{"formula": "Zn2Ni3As", "sg": "R-3m", "xc": "PBEsol", "mean atomic volume [Å³/atom]": 12.4}